DFT results

| compound | symmetry | theory | result |
|---|---|---|---|
| C₆H₈N₄ | Pna2₁ | r2SCAN+rVV10 | hole mass (along b) 1.4 m_e; hole mass (along c) 2.6 m_e; hole mass (along a) 32 m_e |
| Cl₄KRb₂Tl | P2/m | r2SCAN+rVV10 | hole mass (along c) 2.9 m_e; hole mass (along b) 4.3 m_e; hole mass (normal to the bc plane) 5.2 m_e |
| FeMgNpO₆ | P3̄1c | r2SCAN+U | hole mass (in the ab plane) 5.4 m_e; hole mass (along c) 4.4 m_e |
| O₇STe₂ | Pmn2₁ | r2SCAN+rVV10 | hole mass (along a) 1.1 m_e; hole mass (along c) 3.3 m_e; hole mass (along b) 8.8 m_e |
| Cs₂MnSe₄V | Fddd | r2SCAN+rVV10 | hole mass (along a) 1.2 m_e; hole mass (along c) 44 m_e |
| Cs₂KO₃Tl | C2/m | r2SCAN+rVV10 | hole mass (at 3° from the normal to the ab plane) 3.4 m_e; hole mass (at 3° from a) 14 m_e; hole mass (along b) 31 m_e |
| Ca₂MgSn₃Te₆ | C2/m | r2SCAN+rVV10 | hole mass (along b) 0.26 m_e; hole mass (at 4° from c) 0.29 m_e; hole mass (at 4° from the normal to the bc plane) 0.34 m_e |
| BiIRa₂ | R3̄m | r2SCAN+rVV10 | hole mass (in the ab plane) 1.8 m_e; hole mass (along c) 6.3 m_e |